DFT results

We ran rev-vdW-DF2 on solid Ti(C5H4tBu)(C5H7N2)Cl2 (C5H7N2 has SMILES Cc1cc(C)[n-]n1) (crystal of discrete molecules packed in P-1, 2 f.u. in the primitive cell) (remark: this method missed its lab check on differences between like compounds; probably too high, as the crystal has no thermal expansion or disorder) and found that its entropy change from crystal to vapour at 298 K and a pressure of 1 bar is 245 J/(mol K).